DFT results

Formula, Symmetry, Method, Magnetic moment [μB/atom], measured
Cr₃ReB₂, Fmm2, r2SCAN meta-GGA, 0.00, -
Pd₉In, P4/m, GGA-PBE, 0.00, -
BAs₂O₄F, P1, GGA-PBE, 0.00, -
Co₂NiB, Pnma, r2SCAN meta-GGA, 0.82, -
Li₂SiF₆, P321, r2SCAN meta-GGA, 0.00, -
Cs₃KCdSe₃, P31c, r2SCAN+rVV10, 0.00, -
Cs3BiSe3, P213, HSEsol, 0.00, -
Na₂CuAuBr₆, P1, r2SCAN meta-GGA, 0.00, -
K₂CuIO₆, Fm3̄m, r2SCAN+rVV10, 0.20, -
Fe3PtN, Pm-3m, r2SCAN meta-GGA, 1.75, saturation moment per atom 1.58 μB (fcc)
CsLuHf2O6, Cmcm, r2SCAN+rVV10, 0.00, -
Fr₂KYCl₆, C2/m, r2SCAN0, 0.00, -
Hg₉Cd, R32, r2SCAN meta-GGA, 0.00, -
Mg₂ZnNi₃O₆, C2/m, r2SCAN meta-GGA, 0.17, -
AgSeS₂, C2, GGA-PBE, 0.00, -
cubic Na₂WO₄, -, GGA-PBE, 0.00, -